Simulation summary

compound	space group	functional	result
ScNb4S8	P63/mmc	DFT-r2SCAN	resistivity–mean free path product along the worst axis 151 ×10⁻¹⁶ Ω m²
BiMn(AsO4)2	I-4m2	r2SCAN+U	resistivity–mean free path product along the worst axis 613 ×10⁻¹⁶ Ω m²; spin polarisation of the current 14 %
Ti4CuAu3	P4mm	DFT-r2SCAN	resistivity–mean free path product along the worst axis 26.2 ×10⁻¹⁶ Ω m²
Y2FeGe2	C2/m	DFT-r2SCAN	resistivity–mean free path product along the worst axis 72.7 ×10⁻¹⁶ Ω m²
Nb2Ni2Pd	P4/mbm	DFT-r2SCAN	resistivity–mean free path product along the worst axis 16.3 ×10⁻¹⁶ Ω m²
Ti3CuGa2	Cmmm	DFT-r2SCAN	resistivity–mean free path product along the worst axis 25.2 ×10⁻¹⁶ Ω m²
MgAu5Ge	P4/mmm	DFT-r2SCAN	resistivity–mean free path product along the worst axis 10.8 ×10⁻¹⁶ Ω m²
Sr2Ir3ZnSi4	P-4m2	DFT-r2SCAN	resistivity–mean free path product along the worst axis 30.3 ×10⁻¹⁶ Ω m²
K4Y3ThS8	R-3m	r2SCAN+rVV10	resistivity–mean free path product along the worst axis 56.5 ×10⁻¹⁶ Ω m²
Sc8Fe2In	Imm2	DFT-r2SCAN	resistivity–mean free path product along the worst axis 97.7 ×10⁻¹⁶ Ω m²
CaZn2	P63/mmc	DFT-r2SCAN	resistivity–mean free path product along the worst axis 15.3 ×10⁻¹⁶ Ω m²
La2IrSi	Amm2	DFT-r2SCAN	resistivity–mean free path product along the worst axis 55.9 ×10⁻¹⁶ Ω m²
Co2Ru2Ir5	P-1	DFT-r2SCAN	resistivity–mean free path product along the worst axis 14.3 ×10⁻¹⁶ Ω m²
Sc2ZrSnN	P4/mmm	DFT-r2SCAN	resistivity–mean free path product along the worst axis 13.7 ×10⁻¹⁶ Ω m²
Y5Co2	C2/c	DFT-r2SCAN	resistivity–mean free path product along the worst axis 47.8 ×10⁻¹⁶ Ω m²
Zr3RuIr2	Cmmm	DFT-r2SCAN	resistivity–mean free path product along the worst axis 15.0 ×10⁻¹⁶ Ω m²
ZrTi5Rh6	Cmmm	DFT-r2SCAN	resistivity–mean free path product along the worst axis 17.0 ×10⁻¹⁶ Ω m²; spin polarisation of the current -19 %
Fe14CoNi	Cmmm	DFT-r2SCAN	resistivity–mean free path product along the worst axis 11.3 ×10⁻¹⁶ Ω m²; spin polarisation of the current 65 %
CaAgMnCl6	P-31c	r2SCAN+U	resistivity–mean free path product along the worst axis 111 ×10⁻¹⁶ Ω m²; spin polarisation of the current 100 %
SrGa7	C2/m	DFT-r2SCAN	resistivity–mean free path product along the worst axis 49.5 ×10⁻¹⁶ Ω m²
LaY2Sn7	Cmmm	DFT-r2SCAN	resistivity–mean free path product along the worst axis 32.3 ×10⁻¹⁶ Ω m²
YScPt2	P21/m	DFT-r2SCAN	resistivity–mean free path product along the worst axis 18.2 ×10⁻¹⁶ Ω m²
NiPt3	C2/m	DFT-r2SCAN	resistivity–mean free path product along the worst axis 13.0 ×10⁻¹⁶ Ω m²; spin polarisation of the current 9 %
Sr2MgPd3Al4	P-4m2	DFT-r2SCAN	resistivity–mean free path product along the worst axis 23.0 ×10⁻¹⁶ Ω m²
Y2AuZn3Al4	P-4m2	DFT-r2SCAN	resistivity–mean free path product along the worst axis 18.8 ×10⁻¹⁶ Ω m²
LaMg2Rh2	P4/mbm	DFT-r2SCAN	resistivity–mean free path product along the worst axis 25.2 ×10⁻¹⁶ Ω m²
Y5RhZn4	P4/mmm	DFT-r2SCAN	resistivity–mean free path product along the worst axis 19.7 ×10⁻¹⁶ Ω m²
PtHg	P4/mmm	DFT-r2SCAN	resistivity–mean free path product along the worst axis 15.0 ×10⁻¹⁶ Ω m²
Ta5B2P	I4/mcm	DFT-r2SCAN	resistivity–mean free path product along the worst axis 27.1 ×10⁻¹⁶ Ω m²
ZrTiCSe	P63mc	DFT-r2SCAN	resistivity–mean free path product along the worst axis 53.5 ×10⁻¹⁶ Ω m²
RbK3Pt2As2	Pm	r2SCAN+rVV10	resistivity–mean free path product along the worst axis 734 ×10⁻¹⁶ Ω m²; spin polarisation of the current -21 %
Mg5Ag4Zn2	P-1	DFT-r2SCAN	resistivity–mean free path product along the worst axis 14.2 ×10⁻¹⁶ Ω m²